Computed values

## gaseous Bi(NH2)2, name: diamidobismuth
ωB97M-V//ωB97X-D3(BJ) results
Bi 6p weight in the excess-electron MO of the relaxed anion: 97 %
r_rms of the extra electron's orbital in the relaxed anion: 2.0 angstrom

## gaseous BiI3, name: bismuth triiodide
ωB97M-V//ωB97X-D3(BJ) results
Bi 6p weight in the excess-electron MO of the relaxed anion: 70 %
I 5p weight in the excess-electron MO of the relaxed anion: 27 %
r_rms of the extra electron's orbital in the relaxed anion: 2.3 angstrom

## gaseous BiF, name: bismuth monofluoride
ωB97M-V//ωB97X-D3(BJ) results
Bi 6p weight in the excess-electron MO of the relaxed anion: 95 %
r_rms of the extra electron's orbital in the relaxed anion: 2.0 angstrom